## titanium substituted for one silicon atom 2.6 Å beneath the silicon-terminated (011) surface of RhSi with the MnP-type structure, axes b < a < c
rev-vdW-DF2 results
remark: this method missed its lab check on pure metals
Ti-for-Si substitution energy vs. solid titanium and silicon: 0.31 eV
E_segr from a like site at 4.2 Å depth to this site (negative if exothermic): -0.75 eV

## W_Ru in RuAl(100) (Al-terminated, site depth 4.3 Å)
BEEF-vdW on rescaled rev-vdW-DF2 geometries results
remark: the same calculation in rev-vdW-DF2 missed its lab check on pure metals
W-for-Ru substitution energy vs. solid tungsten and ruthenium: 1.34 eV

## Cl occupying a single Al vacancy 5.5 Å below the γ-TiAl(110) surface with Al termination, orientation given in four-atom-cell notation
BEEF-vdW on rescaled rev-vdW-DF2 geometries results
remark: the same calculation in rev-vdW-DF2 missed its lab check on pure metals
incorporation energy of Cl in place of Al (Cl supplied by gaseous HCl minus ½ H2, displaced atom going to crystalline Al): 2.62 eV

## F in place of one Ti atom 4.2 Å below the TiN(100) surface, F relaxes off the site
r2SCAN+rVV10 on rescaled rev-vdW-DF2 geometries results
remark: the same calculation in rev-vdW-DF2 missed its lab check on pure metals; run without spin, though it may be magnetic
incorporation energy of F in place of Ti (F supplied by gaseous HF minus ½ H2, displaced atom going to crystalline Ti): 6.00 eV